[r2SCAN+rVV10] h-boron nitride (P63/mmc), Mg-for-B substitution: closest magnesium–nitrogen distance, charge state 0 = 1.90 Å, off-centre displacement of the Mg atom at charge 0 = 1.22 Å